CuAl2O4 in P-42m, no. 111 by MACE-MPA-0 (machine-learned potential) (remark: without LO-TO splitting) => highest optical phonon frequency at Γ 707 cm^-1
MgCuSTe in P4/mmm, at 1.5 GPa by r²SCAN (remark: doubtful) => optical reflectivity at a wavelength of 589 nm 12.61 %
Cs2TeO2F4 in I4/mmm, no. 139, at 3 GPa by HSE (remark: doubtful: two programs disagree under PBEsol) => a-axis length 6.030 Å, mean nearest-neighbour distance 2.142 Å, volumetric change -13.02 %
Ag3Ge in Pm-3m, no. 221 by RPA@r2SCAN => formation energy from the elements 0.16 eV atom⁻¹
φ-AgIn2, +0.75% uniaxial strain along [001] by r²SCAN => mass density 8.295 g cm⁻³, mean nearest-neighbour distance 2.937 Å, d_max from Ag to its first coordination shell 2.961 Å, average transverse strain -0.202 %
C4H10N2O4 in Pccn, no. 56, -2% biaxial strain in the (010) plane by r2SCAN+D3(BJ)-ATM => electron effective mass 3.11 mₑ
NiCo6Ag in P4/mmm, no. 123, at 3 GPa by optPBE-vdW => DOS near EF (about ±0.2 eV) 1.214 states/eV per atom, spin polarization near the Fermi level -76.25 %, maximum site-projected spin moment 1.685 μ_B
CaZnBiSb in I4/mmm, no. 139, -1% biaxial strain in the (100) plane by GGA-PBEsol => DOS near EF (about ±0.2 eV) 0.224 states/eV per atom, energy relative to the unstrained structure 0.672 meV/atom, average in-plane stress (tensile positive) -0.453 GPa
BaAl2Ti2O8 in P-3, no. 147 by evGW0@PBEsol => computed band gap Eg 6.96 eV
rocksalt SnTe in Fm-3m, no. 225, +1.5% uniaxial strain along [111] by GGA-PBEsol => energy relative to the unstrained structure 0.854 meV/atom, σ_uniaxial (tensile > 0) 0.627 GPa
A15 Nb3Ge, -1.5% biaxial strain in the (111) plane by GGA-PBEsol (remark: doubtful: the cells may differ in a second way, such as a distortion that only some of them made, so their differences needn't come from the stated change) => DOS near EF (about ±0.2 eV) 1.262 states/eV per atom, energy relative to the unstrained structure 4.761 meV/atom, average in-plane stress (tensile positive) -3.920 GPa
LuScC3N6 in R3, no. 146 by LAK => 50th-percentile optical transition energy 6.938 eV
Hf2VW3 in P4/mmm, no. 123 by HSE => formation energy from the elements 0.23 eV atom⁻¹
Pb3Mg3SSe5 in P3m1, no. 156, +3% shear strain between [0001] and [1-100] by HSE => computed band gap Eg 0.93 eV
Ba2Bi2O5 in P21/c, no. 14, at 4.5 GPa by r²SCAN => V/N 17.4 Å3/atom
Hf2WS2Se4 in P3m1, no. 156, +2.4% uniaxial strain along [1-100] by rev-vdW-DF2 => average transverse strain -0.527 %